Calculated properties

(210)-oriented BeGd₂CaO₅ surface (Pna2₁), slab: large by learned potential, on a structure that it relaxed and DFT didn't -> adsorption energy of OH by a learned potential, on a structure that it relaxed and DFT didn't -0.45 eV